Simulation summary

PBEsol gives rhenium replacing molybdenum at the 71-degree mixed (1/2)⟨111⟩ dislocation in Mo (Im-3m, cubic) (1/2⟨111⟩(110) slip system, dislocation line along ⟨111⟩, one defect every 8.1 Å along the dislocation) a Re nearest-neighbour distance in bulk of 2.70 angstrom and a Lowdin charge of Re, bulk of 0.18 e.